- C in Fmmm, neutral H interstitial, 48-atom cell: rVV10 computed HOMO-LUMO gap 0.000 eV
- WMoSe<sub>4</sub> in P-6m2, neutral antisite Mo on the Se sublattice (Mo<sub>Se</sub>) (next to 3 W), 24-atom cell: optB88-vdW net spin magnetisation per cell 2 Bohr magnetons, maximum local spin moment 1.687 Bohr magnetons
- Zn3CdTe4 in P-43m: B3LYP (remark: doubtful: it includes the strain energy of another functional's geometry) formation energy referenced to the F-43m phases of CdTe and ZnTe 9.626 meV per atom
- cubic BaF<sub>2</sub>, neutral Ba vacancy (V<sub>Ba</sub>), 24-atom cell: PBEsol net spin magnetisation per cell 2 Bohr magnetons, maximum local spin moment 0.152 Bohr magnetons